Computed values

Calculations on an atomically thin sheet of MnS6F2 (C2/m, #12) (1 ML) with HSE06+D3 (remark: not the ground state) yield a calculated band gap of 2.95 eV. Calculations on C substituting for N (site 4 of 5) in ScAl4N5 (Cm, #8) (1 out of 15) with DFT (r2SCAN) yield a total spin moment ms of the cell of 1 μ_B and a largest single-site spin moment (m_max) of 0.505 μ_B.